MoPdNi2Ge2 [P4mm, No. 99], [001] axis strained uniaxially by -1.5%
functional: SevenNet-l3i5 (machine-learned potential)
strain energy: 1.556 meV/atom
longitudinal stress in uniaxial tension (+) or compression (−): -2.416 GPa

Hg2Zn4S5Se [R3m], -1% biaxial strain in the (0001) plane
functional: DFT (PBEsol)
strain energy: 1.585 meV/atom
direction-averaged in-plane stress σ_ip (positive for tension): -1.183 GPa

AlGaN2 [R3m], -0.8% biaxial strain in the (0001) plane
functional: PET-OMAD-S+D3(BJ) (machine-learned potential)
strain energy: 1.970 meV/atom
direction-averaged in-plane stress σ_ip (positive for tension): -3.723 GPa

MgCd2HgS4 [I-42m, No. 121], (001) biaxial strain, ε = -0.5%
functional: DFT (PBEsol)
strain energy: 0.179 meV/atom
direction-averaged in-plane stress σ_ip (positive for tension): -0.238 GPa

InGaAl2N4 [R-3m, No. 166], [0001] axis strained uniaxially by -3%
functional: PET-OMAD-S+D3(BJ) (machine-learned potential)
strain energy: 14.97 meV/atom
longitudinal stress in uniaxial tension (+) or compression (−): -16.60 GPa

AlB7N8 [P3m1, No. 156], (0001) biaxial strain, ε = +1%
functional: DFT (r2SCAN)
strain energy: 3.354 meV/atom
direction-averaged in-plane stress σ_ip (positive for tension): 8.854 GPa

cubic CdSe [F-43m, No. 216], [111] axis strained uniaxially by -2.4%
functional: DFT (r2SCAN)
strain energy: 3.224 meV/atom
longitudinal stress in uniaxial tension (+) or compression (−): -1.370 GPa

ZnAl2Se4 [I-42m, No. 121], (110) biaxial strain, ε = +2%
functional: PBEsol+U
strain energy: 5.598 meV/atom
direction-averaged in-plane stress σ_ip (positive for tension): 1.926 GPa

antiperovskite Ca3SnO [Pm-3m, No. 221], (110) biaxial strain, ε = +2.25%
functional: PET-OMat-S+D3(BJ) (machine-learned potential)
strain energy: 9.449 meV/atom
direction-averaged in-plane stress σ_ip (positive for tension): 2.947 GPa

SO3 [P21/c], +4.5% shear strain between [001] and [010]
functional: r2SCAN+rVV10
strain energy: 0.798 meV/atom
stress in shear: 0.456 GPa

AlInGa2S4Se2 [P1, No. 1], [010] axis strained uniaxially by +1.6%
functional: DFT (PBEsol)
strain energy: 0.764 meV/atom
longitudinal stress in uniaxial tension (+) or compression (−): 0.653 GPa

2H-YCuO2 [P63/mmc, No. 194], (10-10) biaxial strain, ε = +0.8%
functional: WC
strain energy: 1.543 meV/atom
direction-averaged in-plane stress σ_ip (positive for tension): 2.006 GPa

SiP [R-3m, No. 166], +2% biaxial (0001) strain at constant perpendicular cell length
functional: BLYP+D3
strain energy: 9.755 meV/atom
direction-averaged in-plane stress σ_ip (positive for tension): 3.383 GPa

zinc-blende CdS [F-43m, No. 216], uniaxial strain ∥ [111]: +1.5%, transverse dimensions constant
functional: vdW-DF2
strain energy: 1.164 meV/atom
longitudinal stress in uniaxial tension (+) or compression (−): 1.125 GPa

Mg2SiO4 [P-3m1, No. 164], uniaxial strain ∥ [1-100]: +2.4%, transverse dimensions constant
functional: DFT (r2SCAN)
strain energy: 3.236 meV/atom
longitudinal stress in uniaxial tension (+) or compression (−): 3.976 GPa

As2Se3 [P-3m1, No. 164], (0001) biaxial strain, ε = +1.6%
functional: optB86b-vdW
strain energy: 4.133 meV/atom
direction-averaged in-plane stress σ_ip (positive for tension): 1.761 GPa